With rev-vdW-DF2, we obtain for CH₃CCH* -> CH₃CC* + H* on RhSi(011) with the MnP structure, Si-terminated, in the b < a < c setting (remark: not checked against measurements) a ΔE of reaction with adsorbates at infinite separation of 0.60 eV.

With r2SCAN-D4//ωB97X-D3(BJ), we obtain for the gas-phase ion-pair dissociation e⁻ + NiCl₂(OH₂) → NiCl(OH₂)⁺ + Cl⁻ + e⁻ (remark: not checked against measurements; an electronic state is unsure) a thermochemical onset at 0 K of 7.87 eV.

With ωB97M-V//ωB97X-D3(BJ), we obtain for the gas-phase dissociative ionization e⁻ + Ga(CH2tBu)Cl2 → Ga(CH2tBu)Cl⁺ + Cl + 2 e⁻ (remark: not checked against measurements) a thermochemical onset at 0 K of 10.92 eV.

With LAK ΔSCF on r2SCAN geometries, we obtain for an O atom (neighbours Zn at 1.83 Å (which has 3 O), Zn at 1.92 Å (4 O), In at 2.12 Å (6 O), Zn at 2.50 Å (5 O); 3.26 Å from the defect) at an O vacancy holding one H (charge +1; as H on metal; the missing O was bonded to 1 In and 2 Zn; nearest metals Zn at 1.8 Å, In at 2.0 Å, Zn at 3.0 Å, Zn at 3.1 Å and Ga at 3.1 Å) in amorphous multicomponent oxide with In, Ga and Zn cations in a mole ratio of 1:1:4 (remark: not checked against measurements; a learned potential made the glass; without the cell's charged background, about 0.2 eV higher per unit of positive charge) a ΔBE(O 1s) relative to the O mean in the defect-free film of 0.12 eV.

With HISS, we obtain for tantalum in an interstitial position in 4H-CSi (M_tot = 1 μ_B at q = +2, M_tot = 0 μ_B at q = +1) (remark: such values missed their lab check) a full width at half maximum of the emission band at 0 K for electron capture at charge +2 of 0.33 eV and a full width at half maximum of the emission band at 0 K for hole capture at charge +1 of 0.33 eV.

Calculations on an O atom (bonded to 3 In and 1 Zn; 3.07 Å from the defect) at interstitial H (charge -1; as H on metal; nearest metals In at 1.7 Å, In at 1.9 Å, In at 2.7 Å, In at 2.8 Å and In at 3.4 Å) in amorphous oxide of In and Zn in the atomic ratio 1:1 with r²SCAN (remark: such values missed their lab check; a learned potential made the glass; usually not the lowest form at this charge; the sign means little, as η is near 1) yield a ¹⁷O quadrupolar coupling constant C_Q of -3.04 MHz and a quadrupolar asymmetry parameter η_Q of 1.

With RPBE ΔSCF on r2SCAN+rVV10 geometries, we obtain for an O atom (bonded to C, and to Ru of the surface; accepting an H bond from O) of intact adsorbed acetylacetone (enol) on Ru(0001) surface with a 1/4 ML p(2×2) oxygen adlayer in hcp hollow sites (θ = 0.99 nm⁻²) (remark: not checked against measurements) a core-level O 1s binding-energy shift (relative to O bonded to C in gaseous Hacac, after adding the adsorbate-free surface's work function) of -0.69 eV.

Calculations on the gas-phase reaction Si(CH3)3(OCH3) + SiH(NH2)3 → SiH(CH3)3 + Si(NH2)3(OCH3) (second reactant: a molecular model of a hydride on nitride; surface modeled: silicon nitride) with PBE0-D3(BJ)//ωB97X-D3(BJ) (remark: not checked against measurements) yield a H(products) − H(reactants) at 298 K of -14.4 kJ/mol.

Calculations on nickel replacing germanium at the Shockley partial of 30° character in Ge (Fd-3m) (Burgers vector 1/6⟨112⟩, line along ⟨110⟩, glide plane (111), core structure: glide set, with its core atoms paired along the line, one defect per 16.1 Å of line) with dielectric-dependent r2SCAN hybrid on r2SCAN geometries (remark: the same calculation in r2SCAN missed its lab check in Si; an electronic state is unsure) yield an E_b to the dislocation (E_b > 0 attractive), E_F at midgap, q_core = -2, q_bulk = -1 of 0.75 eV.

With PBE0-D3(BJ)//ωB97X-D3(BJ), we obtain for Cl⁺ fragment ion production via e⁻ + CuCl(CO) → Cu(CO) + Cl⁺ + 2e⁻ in the gas phase (remark: not checked against measurements) a thermochemical onset at 0 K of 17.88 eV.

With transition-state theory on optB88-vdW//r2SCAN+rVV10 (no better than guessing on published processes), we obtain for the initial uptake of tricarbonyl(cycloheptatriene)molybdenum after the inhibitor acetylacetone (enol) (100 Pa; a layer with a one-molecule gap in each cell wherever it stays) on bare W(110) vs. amorphous Si₃N₄ (4.3 nm⁻² NH₂, 4.3 nm⁻² NH) (gas-phase precursor at a pressure of 10 Pa) (remark: r2SCAN+rVV10 missed its lab check on sticking probabilities; first steps on ideal surfaces, not a film's selectivity; one patch of a glass that a learned potential made; the slab has a lower form; this approach missed its lab check on selectivity; uptake on W(110) may be too high) a log10[uptake rate on W(110) / uptake rate on Si₃N₄] at 150 °C of 12.0, a log10[uptake rate on W(110) / uptake rate on Si₃N₄] at 250 °C of 10.6 and a log10[uptake rate on W(110) / uptake rate on Si₃N₄] at 350 °C of 9.6.

With r²SCAN, we obtain for an O atom (bonded to 1 In, 1 Ga and 1 Zn; 3.89 Å from the defect) at an O vacancy holding one H (charge +1; as H on metal; the missing O was bonded to 2 Ga and 1 Zn; nearest metals Ga at 1.7 Å, Zn at 1.8 Å, Ga at 2.1 Å, Zn at 3.6 Å and In at 3.6 Å) in amorphous InGaZnO₄ generated with a cooling rate of 3 K/ps (remark: not checked against measurements; a learned potential made the glass; includes a lasting rearrangement of the glass; without the cell's charged background, about 0.2 eV higher per unit of positive charge; with the core hole its sign may differ) an initial-state O 1s binding energy relative to the average for oxygen in the defect-free film of -0.10 eV and an initial-state chemical shift of the O 1s XPS binding energy from the same atom's defect-free value of -0.14 eV.

Calculations on the reaction GeH4(g) + H* → GeH3* + H2(g) (exchange with a surface group; the molecule's Ge atom gives one of its own H atoms to the leaving group, and takes the surface's) at a surface Si atom on H-covered Si0.75Ge0.25(001)-2×1, strained to the lattice of Si (−1.0%) (2.36 nm² cell) with RPBE//r2SCAN+rVV10 (remark: not checked against measurements; one random arrangement of the alloy; other bonds change too) yield an energy of the separated products relative to the separated reactants of -0.10 eV, a reaction energy to the adsorbed product state, referenced to the separated reactants, before desorption of -0.05 eV and an E_des of the gaseous product of -0.05 eV.

Calculations on the aqueous cleavage of the Ti-O bond of Ti(OH)3-OTi(OH)3 (a cluster model of TiO2) by HF with H3O⁺ (3 further explicit waters, etchant at 1 mol/L, its parts already together, a path on which the metal first binds the new group) with LC-ωPBE-D3(BJ)/SMD//B3LYP-D4 (remark: this method missed its lab check; the metal has fewer neighbors than in many solids, so may react far more easily than its film; the metal may hold too few waters; ωB97M-V's barriers on metals are below measured ones; forms with a further bridge, which can be much lower, were left out) yield an effective activation Gibbs energy at 25 °C (maximum rise above the lowest preceding minimum, reactants included) of 47.5 kJ/mol and a log10 of the pseudo-first-order Eyring rate constant per bond in s⁻¹ at 25 °C and 1 mol/L preassociated etchant of 4.5.

Calculations on the gas-phase dissociative electron attachment e⁻ + IrO2F2 → IrO2F⁻ + F with PBE0-D3(BJ)//ωB97X-D3(BJ) (remark: not checked against measurements) yield a thermochemical onset at 0 K of -0.47 eV.

Calculations on the gas-phase reaction SiH2Cl2 + NH3 → SiHCl2(NH2) + H2 with PBE0-D3(BJ) yield a molar enthalpy of reaction, Δ_rH_m, at 298 K of -55.1 kJ/mol and a reaction entropy at 298 K and 1 bar of -15 J/(mol K).

With LDA, we obtain for the anatase phase of TiO₂ (C2/c phase under +1% (112) epitaxial strain, crystallographic axes of ideal anatase chosen so that a ≤ b) (remark: not checked against measurements) a lattice parameter a of 3.747 angstrom, a unit-cell dimension b of 3.747 angstrom, a unit cell parameter c of 9.516 angstrom, a V/Z of 33.39 Å^3 and a largest deviation of α, β or γ from 90° of 1.0 °.

With PBEsol, we obtain for carbon at the symmetric [1-10] tilt boundary Σ3 (112) of fcc copper (boundary loaded with 1.6 solute atoms per nm²) (remark: the same calculation in r2SCAN missed its lab check) a min. E_seg, E(most stable segregation site) − E(most stable site in bulk Cu) of -0.61 eV.

Calculations on a pair of neutral V and Au atoms in vacuum (lowest state found, head-on (180° c.m. scattering), c.m. energies) with scalar-relativistic PBE0 (remark: not checked against measurements) yield a turning-point distance for a collision energy of 1000 eV of 0.644 angstrom and a turning-point distance for a collision energy of 3000 eV of 0.4612 angstrom.

Calculations on Ge on Si's site next to a vacancy of N in β-Si3N4 (P63/m) (on the N site with 3 Si neighbours at a mean 1.73 Å, net spin 0 μB at charge +1 and 1 μB at charge 0, in a metastable form at charge +1) with HSE06 yield a generalised configuration coordinate offset ΔQ between the +1 and 0 charge states of 2.22 amu^½ Å and a largest single-atom relaxation between charge states +1 and 0 of 0.18 angstrom.

With transition-state theory on HSE06-D3(BJ)//r2SCAN+rVV10, we obtain for the reaction PH3(g) + Cl* → PH2* + HCl(g) (exchange with a surface group; the two bonds swap partners) at a surface Ge atom next to Si on Cl-terminated Si(001)-(2×1) (surface cell area 2.36 nm²) (remark: not checked against measurements) a log10 of the rate in s⁻¹ per unoccupied site for gas-phase reactant at 1 Torr crossing the barrier at 400 °C of -1.3, a log10 of the rate in s⁻¹ per unoccupied site for gas-phase reactant at 1 Torr crossing the barrier at 600 °C of -0.4, a log10 of the rate in s⁻¹ per unoccupied site for gas-phase reactant at 1 Torr crossing the barrier at 800 °C of 0.2 and a log10 of the rate in s⁻¹ per unoccupied site for gas-phase reactant at 1 Torr crossing the barrier at 1000 °C of 0.6.

Calculations on ZrO₂:Ti (Pca2₁, Ti on 6.25% of cation sites) ((001) thin film under -3% epitaxial strain, equal biaxial, one Zr₃₀Ti₂O₆₄ SQS supercell, single-domain, Cartesian 1 along the longest lattice vector of the polar cell, 3 along +P with fluorite as the zero of polarization) with r²SCAN (remark: not checked against measurements; functionals disagree widely) yield a d33,f along the film normal of -0.86 pm/V.

With DD-PBE0 on HSE06 geometries, we obtain for Ga on Al's site in alpha-Al2O3 (R-3c) (charge -1, spin 1/2, about C3 symmetry, nucleus: Al with 6 O at 1.85 to 1.99 Å, 3.37 Å from the atom with the most spin, mean of 3 alike) (remark: this charge is never the stable one; the isotropic part lacks core polarization) an isotropic component of the aluminum-27 hyperfine interaction of 4.74 MHz and a b(²⁷Al) = (A_∥ − A_iso)/2 of 0.54 MHz.

Calculations on missing O atom near the interface of amorphous Al₂O₃ with amorphous InGaZn₄O₇ (6.4 Å into the amorphous InGaZn4O7 from interface 1, total charge +1, reaction: H in the O vacancy → the vacancy + H on a nearby anion) with r²SCAN (remark: one path at one site in one model; the products have a lower arrangement; not checked against measurements) yield a reverse energy barrier of 1.03 eV and a total-energy change from initial to final state of -0.07 eV.